Simulation summary

single Ni adatom on 3% biaxially tensile-strained Ag(111) | r²SCAN+rVV10 | distance to the nearest Ag atom (at its lowest site): 2.53 Å | height above the clean surface's outermost atom (at its lowest site): 1.82 Å | Bader charge (at its lowest site): 0.10 e | magnitude of its Hirshfeld spin moment (at its lowest site): 1.12 μB | energy in the hcp hollow less that in the fcc hollow: 0.011 eV